[PBEsol] Ba2SrTi3O9 [Amm2]: maximum first-shell bond length around strontium = 2.883 Å